{"compound": "F6 K2 Mg1 Mn1", "space_group": "#12", "method": "r2SCAN meta-GGA", "maximum spin magnetic moment on a single atom [μ_B]": 4.257}